Computed values

Cl7 Cs3 Ni2 (space group I4/mmm) by GGA-PBE => maximum on-site magnetic moment 1.35 μ_B, magnetization 0.00 T, energy change from FM to the most stable non-FM ordering -242 meV per magnetic atom
CsCoFeO4 (space group I-4) by r2SCAN+U => maximum on-site magnetic moment 3.54 μ_B, magnetization 0.00 T, energy change from FM to the most stable non-FM ordering -608 meV per magnetic atom
As5 Cr1 La3 (space group P6$_3$/mcm) by GGA-PBE => maximum on-site magnetic moment 2.33 μ_B, magnetization 0.00 T, abs((N_↑ − N_↓)/(N_↑ + N_↓)) at E$_F$ 0.0 %, energy change from FM to the most stable non-FM ordering -10 meV per magnetic atom
Gd1 Ge2 Ir1 (space group Immm) by r²SCAN => maximum on-site magnetic moment 7.09 μ_B, magnetization 0.00 T, abs((N_↑ − N_↓)/(N_↑ + N_↓)) at E$_F$ 0.0 %, energy change from FM to the most stable non-FM ordering -6 meV per magnetic atom
Co4 Fe3 Ge1 (space group P4/mmm) by r²SCAN => maximum on-site magnetic moment 3.15 μ_B, magnetization 1.99 T, abs((N_↑ − N_↓)/(N_↑ + N_↓)) at E$_F$ 28 %
Ga1 Mn1 Sc1 (space group Imma) by r²SCAN => maximum on-site magnetic moment 3.50 μ_B, magnetization 0.00 T, abs((N_↑ − N_↓)/(N_↑ + N_↓)) at E$_F$ 0.0 %, energy change from FM to the most stable non-FM ordering -35 meV per magnetic atom
Co1 Cs3 O4 (space group C2/m) by r2SCAN+U (remark: the magnetic order is undecided) => maximum on-site magnetic moment 2.83 μ_B, magnetization 0.03 T, energy change from FM to the most stable non-FM ordering 0.0 meV per magnetic atom
Cu1 Ge2 H4 Mn2 O10 (space group P2$_1$/c) by r²SCAN => maximum on-site magnetic moment 3.23 μ_B, magnetization 0.00 T, energy change from FM to the most stable non-FM ordering -11.6 meV per magnetic atom
Cl6 Mn2 V1 (space group P$\bar{3}$1m) by r2SCAN+U => maximum on-site magnetic moment 4.49 μ_B, magnetization 0.41 T, energy change from FM to the most stable non-FM ordering -11.9 meV per magnetic atom
Cr1 Nb1 O4 (space group I4$_1$md) by r2SCAN+U => maximum on-site magnetic moment 2.41 μ_B, magnetization 0.00 T, energy change from FM to the most stable non-FM ordering -1 meV per magnetic atom
Gd2 Pb1 Se4 (space group I$\bar{4}$2d) by r²SCAN => maximum on-site magnetic moment 7.00 μ_B, magnetization 0.00 T, energy change from FM to the most stable non-FM ordering -3 meV per magnetic atom
V8O9 (space group P-1) by r2SCAN+U => maximum on-site magnetic moment 2.12 μ_B, magnetization 0.00 T, energy change from FM to the most stable non-FM ordering -238 meV per magnetic atom
Co9 Cu2 Ni6 Y2 (space group C2/m) by r²SCAN => maximum on-site magnetic moment 1.99 μ_B, abs((N_↑ − N_↓)/(N_↑ + N_↓)) at E$_F$ 55 %, energy change from FM to the most stable non-FM ordering 98 meV per magnetic atom
Ba1 O6 (space group C2/c) by r²SCAN => maximum on-site magnetic moment 0.47 μ_B, magnetization 0.41 T
F6 Li2 Os1 (space group P4$_2$/mnm) by r²SCAN => maximum on-site magnetic moment 1.00 μ_B, magnetization 0.00 T, energy change from FM to the most stable non-FM ordering -1 meV per magnetic atom
rock-salt MnN by r²SCAN => maximum on-site magnetic moment 3.30 μ_B, magnetization 0.00 T, abs((N_↑ − N_↓)/(N_↑ + N_↓)) at E$_F$ 0.0 %, energy change from FM to the most stable non-FM ordering -121 meV per magnetic atom; vs observed: MnN (θ, tetragonally distorted rocksalt, I4/mmm): ordered moment = 3.3 μB (for Mn, 298 K, neutron powder diffraction)
Cr2 O6 Ti1 Zn1 (space group R3) by r2SCAN+U => maximum on-site magnetic moment 2.47 μ_B, magnetization 0.70 T, energy change from FM to the most stable non-FM ordering 2 meV per magnetic atom
D022 VPd$_3$ by GGA-PBE => maximum on-site magnetic moment 1.06 μ_B, magnetization 0.00 T, abs((N_↑ − N_↓)/(N_↑ + N_↓)) at E$_F$ 0.0 %, energy change from FM to the most stable non-FM ordering -31 meV per magnetic atom
Cs2KCrF5 (space group I4/mmm) by r2SCAN+U+rVV10 => maximum on-site magnetic moment 2.95 μ_B, magnetization 0.00 T, energy change from FM to the most stable non-FM ordering -59 meV per magnetic atom
YNi8 (space group I4/mmm) by GGA-PBE => maximum on-site magnetic moment 0.49 μ_B, magnetization 0.33 T, abs((N_↑ − N_↓)/(N_↑ + N_↓)) at E$_F$ 70 %, energy change from FM to the most stable non-FM ordering 16 meV per magnetic atom
TiCrGeC (space group P63mc) by r²SCAN => maximum on-site magnetic moment 1.97 μ_B, magnetization 0.00 T, abs((N_↑ − N_↓)/(N_↑ + N_↓)) at E$_F$ 0.0 %, energy change from FM to the most stable non-FM ordering -36 meV per magnetic atom
Cu3 La5 O11 (space group P4/mmm) by GGA-PBE => maximum on-site magnetic moment 0.24 μ_B, magnetization 0.00 T, abs((N_↑ − N_↓)/(N_↑ + N_↓)) at E$_F$ 0.0 %, energy change from FM to the most stable non-FM ordering -3.4 meV per magnetic atom
Ge1 Mn1 Ni1 (space group R3m) by r²SCAN => maximum on-site magnetic moment 3.67 μ_B, magnetization 1.01 T, abs((N_↑ − N_↓)/(N_↑ + N_↓)) at E$_F$ 7 %, energy change from FM to the most stable non-FM ordering 9 meV per magnetic atom
FeCl2F (space group Fddd) by r2SCAN+U => maximum on-site magnetic moment 3.92 μ_B, magnetization 0.00 T, energy change from FM to the most stable non-FM ordering -12 meV per magnetic atom
K2CuNiF6 (space group I4/mmm) by r2SCAN+U => maximum on-site magnetic moment 1.70 μ_B, magnetization 0.00 T
Mn3 Os1 (space group I4mm) by r²SCAN => maximum on-site magnetic moment 3.77 μ_B, magnetization 0.00 T, abs((N_↑ − N_↓)/(N_↑ + N_↓)) at E$_F$ 0.0 %
EuSiO3 (space group P212121) by GGA-PBE => maximum on-site magnetic moment 6.69 μ_B, magnetization 1.11 T, energy change from FM to the most stable non-FM ordering 2 meV per magnetic atom
Co1 S1 Se1 (space group P2$_1$3) by GGA-PBE => maximum on-site magnetic moment 0.84 μ_B, magnetization 0.24 T, abs((N_↑ − N_↓)/(N_↑ + N_↓)) at E$_F$ 37 %, energy change from FM to the most stable non-FM ordering 22 meV per magnetic atom
Cr1 S1 (space group P4/nmm) by r2SCANh => maximum on-site magnetic moment 3.33 μ_B, magnetization 0.00 T; vs observed: Cr1 S1 (C2/c): ordered moment = 3.4 μB (for Cr, 77 K)
F8 Ir1 Pt1 (space group P2) by r²SCAN => maximum on-site magnetic moment 0.44 μ_B, magnetization 0.09 T, energy change from FM to the most stable non-FM ordering 0.0 meV per magnetic atom
Be1 Fe1 Mn1 Ta1 (space group F$\bar{4}$3m) by r²SCAN => maximum on-site magnetic moment 3.19 μ_B, magnetization 0.88 T, abs((N_↑ − N_↓)/(N_↑ + N_↓)) at E$_F$ 13 %, energy change from FM to the most stable non-FM ordering 57.5 meV per magnetic atom
Ge4 Rh4 U3 (space group Cm) by r²SCAN (remark: the magnetic order is undecided) => maximum on-site magnetic moment 2.10 μ_B, magnetization 0.34 T, abs((N_↑ − N_↓)/(N_↑ + N_↓)) at E$_F$ 42 %